Computed values

- A15 Nb<sub>3</sub>Bi, neutral niobium vacancy (V<sub>Nb</sub>), 32-atom simulation cell, Bi-rich chemical potentials: r2SCAN meta-GGA formation energy E<sub>f</sub> 2.0 eV
- GaAl<sub>3</sub>PAs<sub>3</sub> in No. 156, neutral gallium vacancy (V<sub>Ga</sub>), vs. pure elements, 32 atoms/cell: DFT-LDA (remark: doubtful: it includes the strain energy of another functional's geometry) formation energy E<sub>f</sub> 3.6 eV
- In<sub>8</sub>PAs<sub>3</sub>Sb<sub>4</sub> in No. 160, neutral interstitial phosphorus (P<sub>i</sub>), vs. pure elements, 48 atoms/cell: r2SCAN meta-GGA formation energy E<sub>f</sub> 1.9 eV
- Co<sub>2</sub>NiAl<sub>3</sub> in No. 123, neutral aluminum vacancy (V<sub>Al</sub>) (next to 4 Co and 4 Ni), vs. pure elements, 24 atoms/cell: GGA-PBEsol formation energy E<sub>f</sub> 2.9 eV